- InGaZnO4 (P2/m), W on In's site next to a vacancy of In, Ga and Zn ordered in rows, charge +1, spin 1/2, on the In site with 6 O at a mean 2.19 Å and the In site with 6 O at a mean 2.19 Å, about C1 symmetry, nucleus: In with 6 O at 2.09 to 2.28 Å, 2.23 Å from the atom with the most spin: DD-PBE0 on HSE06 geometries (remark: the isotropic part lacks core polarization) isotropic ¹¹⁵In hyperfine coupling a -72.5 MHz, axial ¹¹⁵In hyperfine coupling b (A∥ = a + 2b) -2.10 MHz
- bixbyite In₂O₃ (Ia3̄), Zn atom occupying an In lattice site (ZnIn), charge +1, spin 1, on the In site with 6 O at a mean 2.19 Å, about C2 symmetry, nucleus: In with 6 O at 2.12 to 2.27 Å, 2.27 Å from the atom with the most spin, mean of 2 alike: PBEsol on HSE06 geometries (remark: a lower, rearranged state exists; the isotropic part lacks core polarization) isotropic ¹¹⁵In hyperfine coupling a -29.2 MHz, axial ¹¹⁵In hyperfine coupling b (A∥ = a + 2b) -0.90 MHz